Calculated properties

With r²SCAN with HSE06 band edges, we obtain for Ir on Te's site in α-TeO2 (space group P41212) (in the growth that favours it most, with chemical potentials relative to the elements of -0.66 eV for Ir and -0.97 eV for Te) (remark: an unsure finite-size correction; not checked against measurements) a formation energy at the VBM for charge state -5 of 17.46 eV.
Calculations on a Ga adatom on bare RuAl(110) with rev-vdW-DF2 (remark: the same calculation in r2SCAN+rVV10 missed its lab check on barriers) yield an Ed (hopping, easiest direction) of 0.510 eV and an activation energy for surface diffusion by hopping, second-lowest-barrier direction of 0.828 eV.
With DFT-HSE06, we obtain for iron incorporated on the lanthanum sublattice (FeLa) in A-type lanthana (charge +1, spin 3, about Cs symmetry, nucleus: La with 7 O at 2.31 to 2.68 Å, 5.97 Å from the atom with the most spin) (remark: hardly checked against measurements for such a metal; the isotropic part lacks core polarization) an eigenvalue of the ¹³⁹La hyperfine interaction tensor with the smallest absolute value of -4.82 MHz, a ¹³⁹La A-tensor principal component (intermediate in magnitude) of -4.83 MHz and a principal ¹³⁹La hyperfine coupling of largest magnitude of 8.43 MHz.
Calculations on Y on Al's site in rhombohedral LaAlO3 (space group R-3c) with DFT-r2SCAN yield a number of unpaired spins in charge state +1 of 1 and a number of unpaired spins in charge state 0 of 0.0.
Calculations on gaseous GaH3(C2H4) (name: (ethylene)trihydridogallium) with binary-encounter-Bethe (BEB) theory on G0W0 levels//ωB97X-D3(BJ) (remark: not checked against measurements) yield a ⟨σ_ion v⟩ for Maxwellian electrons at kT_e = 2 eV of 2.4e-16 m³/s, a ⟨σ_ion v⟩ for Maxwellian electrons at kT_e = 3 eV of 2.1e-15 m³/s, a ⟨σ_ion v⟩ for Maxwellian electrons at kT_e = 5 eV of 1.4e-14 m³/s and a ⟨σ_ion v⟩ for Maxwellian electrons at kT_e = 10 eV of 7.1e-14 m³/s.
With HSE06 on r²SCAN geometries, we obtain for Si-doped InAlP2 (P-4m2, 6.25% of In sites substituted, 6.8×10²⁰ cm⁻³) (ordered alloy, neutral dopants in a periodic supercell, undoped r2SCAN lattice parameters, without SOC) (remark: not checked against measurements) a free electrons per dopant of 1 and a calculated band gap of the pristine host of 2.267 eV.
Calculations on technetium incorporated on the silicon sublattice (TcSi) in low quartz (silicon dioxide) (N↑ − N↓ equivalent to 4 μB at q = -1 and 3 μB at q = -2) with HISS (remark: such values missed their lab check) yield a vertical defect-to-conduction-band transition energy, initial charge -2 of 2.08 eV and a vertical transition energy for radiative hole capture, initial charge state -2 of 6.89 eV.
With r²SCAN-D4/SMD//B3LYP-D4, we obtain for the aqueous cleavage of the B-N bond of B(NH2)2-NHB(NH2)2 (a cluster model of boron nitride) by water (3 further explicit waters, in pure water, associative path) (remark: this method missed its lab check) a Gibbs free energy of activation ΔG‡ at 25 °C for the greatest climb from the reactants or any previously reached minimum of 82.5 kJ/mol and a decadic logarithm of the Eyring–Polanyi rate per bond in s⁻¹ at 25 °C in neat water of -1.7.